First-principles data

A surface O atom (bonded to 2 Zr, and to C of the adsorbate; 0.1 Å above the adsorbate-free surface's top heavy atom) beside intact adsorbed Mo(CO)6 on ZrO₂(1̄11) (monoclinic, clean surface) (adsorbate coverage of 0.75 per nm²) was studied in HSE06 ΔSCF on r²SCAN+rVV10 geometries (remark: its lab check passed, but had no case like this), where its binding energy Eb of the oxygen 1s level with respect to the vacuum level of the surface without adsorbates (calibrated to one measured line) equals 536.44 eV and its O 1s chemical shift referenced to the substrate's own O 1s line equals 1.26 eV.

Within B2GP-PLYP-D3(BJ)//ωB97X-D3(BJ), gaseous NbO (name: niobium monoxide) (remark: not checked against measurements) is found to have a vertical ionization energy of 7.10 eV.

the gas-phase reaction SiH2I2 → SiHI + HI was studied in r²SCAN+rVV10//PBE0-D3(BJ) (remark: not checked against measurements), where its ΔH_298K of reaction equals 268.9 kJ/mol.

Within rev-vdW-DF2, O* on Ru(0001) (1.7 O atoms per nm², energetically preferred site) is found to have a max. host atom displacement of 0.09 Å and a host-lattice strain energy of 0.20 eV.

initially clean amorphous Al₂O₃ after adsorption of 2.7 HCl/nm² (cell area 1.11 nm²) was studied in r²SCAN+rVV10 (remark: a rebuilt layer, which a real surface needn't reach; from a provisional projection; one patch of a glass that a learned potential made), where its baseline mean ICOHP per surviving Al–O back bond, prior to modification, surface Al that goes on to bond 1 added Cl equals -6.56 eV and its post-modification mean ICOHP of surviving back bonds to O at surface Al bonded to 1 added Cl equals -5.25 eV.

Within DFT-HSE06, interstitial C (Cᵢ) in c-boron nitride (remark: a lower state may be missing; this method missed its lab check on levels) is found to have a PL FWHM (300 K, electron capture, initial charge +1) of 0.71 eV.

Within r²SCAN+rVV10//rev-vdW-DF2, *CH₂CH(CH)O + *O → *CH₂CH(C)O + *OH on Mo(321) (remark: not checked against measurements) is found to have a surface reaction energy ΔE, each adsorbate in its own cell of 0.05 eV.

Within DFT-r2SCAN, amorphous indium gallium zinc oxide (In:Ga:Zn = 3:2:1 in atomic ratio) with interstitial hydrogen (charge: -1, H–In bonds: 1.86 Å and 2.17 Å, nearest O to H: 2.39 Å) (remark: a learned potential made the glass; this method's wavenumbers just missed their lab check) is found to have a highest harmonic vibrational frequency of H of 1380 cm-1 and a Bader atomic charge of H of -0.47 e.